Calculated properties

| Formula | Symmetry | Theory | Remark | Result |
|---|---|---|---|---|
| ZnIrF6 | R-3 | DFT (r2SCAN) | the magnetic order is undecided | largest atomic moment 0.52 μB; magnetisation 0.12 T; lead of parallel spins over the best other order 0.0 meV per magnetic atom |
| YPaRu2 | Fm-3m | DFT (r2SCAN) | - | formation energy -0.39 eV/atom |
| NaSrPO4 | P3m1 | DFT (r2SCAN) | - | density 3.80 g/cm³; energy above competing phases 10 meV/atom; cohesive energy 5.37 eV/atom |
| La2Tl (103) | I4/mmm | DFT (PBE) | - | surface energy 0.70 J/m2 |
| CsPt2Ge | R-3m | DFT (PBE) | - | volume 28.0 Å³/atom |
| Si, doped with 10^20.4 cm⁻³ B, grown at 1000 °C | - | HSE (25% exact exchange in Si, 33% in Ge) defect energies with mass action | - | log10 of the holes per cm³ 20.39; log10 of the compensating charge per cm³ 12.05; supersaturation 0.575 eV |
| defect chalcopyrite zinc gallium selenide (100) | - | band alignment in G0W0 (on r2SCAN's bands) | - | ionisation energy by G0W0 7.57 eV; electron affinity by G0W0 4.64 eV |
| hBN with C on B(-1,-2) B(-1,0) N(-1,-2) N(-1,-3) at (+1, +1)% strain | - | PBE | - | Huang-Rhys factor S 2.71; Stark dipole 17.3 D; triplet above the ground state 1.42 eV |